Computed values

When intermetallic CrFe2Pd2 [I4/mmm, tetragonal] (pressure: 1.5 GPa) is calculated with r2SCAN (remark: doubtful), the cell volume per atom is 13.6 Å^3/atom.

We ran r2SCAN on Y2Mn4Sn3Si (yttrium manganese tin silicide) [Amm2, orthorhombic] (remark: not the ground state; doubtful: the cells may be in different spin or electronic states, so their differences needn't come from the stated change) and found that its cell volume per atom is 21.2 Å^3/atom.